Q: What does r²SCAN give for Ca₂In₇Rh₂Sn (Cm, monoclinic) (distant pair) (remark: doubtful: the cell, or its vacuum, may be too small for this result)?
A: The pair association energy (negative favors association) is 0.138 eV.

Task: estimate the PBEsol result for AsO₆PSc₂ (R3m, rhombohedral).
Answer: elastic stiffness constant C33 86.78 GPa, elastic stiffness constant C44 21.10 GPa, highest zone-center phonon frequency of the computed cell 830.6 1/cm, energy relative to the composition-weighted average of ScAsO₃ and ScPO₃ in their R3m forms 4.379 meV per atom, Poisson's ratio (Voigt–Reuss–Hill average) 0.361 and polycrystalline longitudinal sound velocity 6.152 km/s

Q: What does r²SCAN give for IrNi₅Zn₄ (101) (P4/mmm, tetragonal) (5.2 Å slab) (remark: doubtful: the cells may differ in a second way, such as a distortion that only some of them made, so their differences needn't come from the stated change)?
A: The work function φ is 4.54 eV.

Q: What does PBEsol+SOC give for AsCuGeS (R3m, rhombohedral)?
A: The mean density of states in a window of roughly ±0.4 eV centred on E_F is 0.119 states/eV per atom.

Q: What does r²SCAN give for AgBaSi (11-20) (P6₃/mmc, hexagonal) (10.9 Å slab)?
A: The ⟨d_NN⟩ is 2.792 angstrom, the height difference between the highest and lowest nuclei in the film is 8.912 angstrom and the min. internuclear distance is 2.463 angstrom.

Task: estimate the r²SCAN result for Al₃TaTi₂ (010) (Cmmm, orthorhombic) (5.9 Å slab).
Answer: mean density of states in a window of roughly ±0.2 eV centred on E_F 0.924 states/eV per atom

Q: What does r²SCAN give for neutral antisite Co on the Fe sublattice (Co_Fe) in Co₃Fe₂Ge (P-3m1, trigonal) (cell size N_atoms = 36) (remark: doubtful)?
A: The mean density of states in a window of roughly ±0.4 eV centred on E_F is 0.287 states/eV per atom and the DOS spin polarization near E_F is -0.13 %.

Q: What does PET-OMAD-S (machine-learned potential) give for Ba4TeSe3 (Im-3m) (remark: doubtful: the cell and its end members may not have kept one structure)?
A: The energy relative to the composition-weighted average of BaTe and BaSe in their Pm-3m forms is 25.76 meV per atom.